Calculated properties

TiCuGe$_2$ (space group P$\bar{3}$m1, No. 164) was studied in r²SCAN, where its net magnetic moment equals 0.00 μB/atom.
Within r²SCAN, NaHf$_4$Tc$_3$Au$_2$ (space group P4/mmm, No. 123) is found to have a net magnetic moment of 0.00 μB/atom.
Y2IrAu2 (space group I4/mmm) was studied in r2SCAN+rVV10, where its net magnetic moment equals 0.00 μB/atom.
CaHg$_2$F$_6$ (space group I4/mmm, No. 139) was studied in r2SCAN+rVV10, where its net magnetic moment equals 0.00 μB/atom.
Sr2La7In3N3 (space group Cmmm) was studied in GGA-PBE, where its net magnetic moment equals 0.00 μB/atom.
TlCuBeSe$_2$ (space group Cmme, No. 67) was studied in r²SCAN, where its net magnetic moment equals 0.00 μB/atom.
lanthanum mononitride (space group P3$_1$21, No. 152) was studied in r²SCAN, where its net magnetic moment equals 0.00 μB/atom.
Within BEEF-vdW, RhPdSb2 (space group P21/m) is found to have a net magnetic moment of 0.00 μB/atom.
Within r²SCAN, hurlbutite (CaBe$_2$(PO$_4$)$_2$) is found to have a net magnetic moment of 0.00 μB/atom.
Cs2AgRhF6 (space group Fm-3m) was studied in r²SCAN, where its net magnetic moment equals 0.00 μB/atom.
Within r²SCAN, WB$_2$P$_4$ (space group P6$_3$mc, No. 186) is found to have a net magnetic moment of 0.00 μB/atom.
Within r²SCAN, Ca2Al2GeO7 (space group P-421m) is found to have a net magnetic moment of 0.00 μB/atom.
Ba2Pt (space group Pnma) was studied in r²SCAN, where its net magnetic moment equals 0.00 μB/atom.
K$_3$LuI$_6$ (space group R$\bar{3}$, No. 148) was studied in r2SCAN+rVV10, where its net magnetic moment equals 0.00 μB/atom.
NaHgF3 (space group Pnma) was studied in r²SCAN, where its net magnetic moment equals 0.00 μB/atom.
ordered Ni$_2$Ge$_{0.5}$Si$_{0.5}$ (space group Pnma, No. 62) was studied in r²SCAN, where its net magnetic moment equals 0.00 μB/atom.